Task: estimate the optB88-vdW result for RbAg2H2F [I4/mmm].
Answer: calculated band gap 1.2 eV

Q: What does N12-SX give for KLiHgTe2 [I-4m2]?
A: The calculated band gap is 1.4 eV.

Task: estimate the HSE result for Au3Cu5 [Cmmm] ((001)-plane biaxial strain: +2.4%).
Answer: calculated band gap 0.0 eV

Q: What does HISS+SOC give for InGaSTe [P-3m1]?
A: The calculated band gap is 0.4 eV.

Task: estimate the AM05 result for RbZn5 [P6/mmm].
Answer: calculated band gap 0.0 eV

Q: What does GW (G₀W₀@r²SCAN) give for BaSrOsH6 [F-43m]?
A: The calculated band gap is 3.6 eV.

Q: What does mBEEF give for HfNiCuAl [F-43m]?
A: The calculated band gap is 0.0 eV.

Task: estimate the HSE result for SrPdH4 [Immm].
Answer: calculated band gap 2.3 eV